DFT results

ZnCdS (10.9% Zn) (F-43m), substitutionally disordered alloy; r²SCAN; atomic volume: 25 Å³/atom
Mg4CdS5 (I-4m2), Li on Cd's site; r2SCAN with HSE06 band edges; acceptor ionization energy (1-/0): 1.03 eV; Ec − ε(1-/0): 2.71 eV
orthorhombic silver metagermanate (P212121), (011) slab, Ag termination above a half layer of Ag and O, from the bulk band edges; r²SCAN; E_vac − E_CBM: 4.4 eV
E-phase Al18Cr2Mg3, Al/Mg site exchange, charge: 0; r²SCAN; formation energy of a close antisite pair: 0.70 eV
HfO2 (Pca21), F on O's site next to Sr on Hf's site; HSE06; metastable acceptor ionization energy (1-/0): 0.81 eV; metastable Ec − ε(1-/0): 5.27 eV; metastable ε(2-/1-) − Ev: 5.92 eV; metastable Ec − ε(2-/1-): 0.17 eV; metastable ε(3-/2-) − Ev: 5.58 eV; metastable Ec − ε(3-/2-): 0.50 eV
rhombohedral CuSr (R-3m); r2SCAN+rVV10; enthalpy of formation: -0.1 eV atom⁻¹
hexagonal barium monotelluride (P63/mmc), Te vacancy defect (Vac_Te), under the most favorable growth conditions for the defect; r2SCAN+rVV10 with HSE06 band edges (remark: further charges may be stable); formation energy (EF = Eg/2): -0.20 eV
tetragonal Mo5Ge3 (I4/mcm), (100) slab, Mo termination above Ge; r²SCAN; electron work function: 4.0 eV
gamma-lithium tetrathiophosphate, (100) slab, Li termination above S, from the bulk band edges; r²SCAN; valence band maximum below the vacuum level: 5.5 eV
Ca2TiO4 (Pnma), Sm on Ca's site, site 4c at 0.22 0.25 0.49; r2SCAN with HSE06 band edges (remark: further charges may be stable); zero-phonon line (ZPL) for hole capture at q = 0: 4.45 eV; Franck–Condon shift for hole capture at charge 0: 1.24 eV; mean phonon energy of the q → q + 1 hole-capture transition with q = 0: 70 meV; lower-bound estimate of the Huang–Rhys parameter S for hole trapping in charge state 0: 17.6; classical barrier ΔEb for non-radiative hole capture in the 0 charge state: 2.09 eV; emission peak energy for radiative hole capture in charge state 0: 3.21 eV
orthorhombic Sn3CuCa (Cmmm), (010) slab, 2 Sn termination above Cu; r²SCAN; electron work function: 4.9 eV
La7GdO12 (I212121), (011) surface, ending in La4O6 over LaO2, from the bulk band edges; r²SCAN; E_vac − E_CBM: 0.5 eV